First-principles data

Mg3MnN3 (Cmcm), neutral N vacancy (5-fold site), 28-atom cell, from the pure elements by r2SCAN+rVV10 -> formation energy 2.88 eV
Ba2MgAg3Sn4 (P-4m2), neutral N interstitial, 30-atom cell, from the pure elements by r²SCAN -> formation energy 0.90 eV